First-principles data

crystal & space group & case & theory & formation enthalpy [eV] \\
\hline
LiLa4CuO8 & Cmmm & neutral F interstitial, 28-atom cell, from the pure elements & SevenNet-0 (machine-learned potential) & -1.7 \\